First-principles data

crystal, space group, method, width of the photon-energy interval showing hyperbolic behaviour [eV], chroma √(a*² + b*²), lightness index L*, colour coordinate a*, b*, plasma energy (minimum over polarisation directions) [eV]
Sr2Cu3Ga5, Ibam, DFT (r2SCAN), 0.00, 12, 86, -4, 12, 4.29
C4 Hf1 Nb3, Pm-3m, DFT (r2SCAN), 0.00, 6, 67, 6, 2, 6.74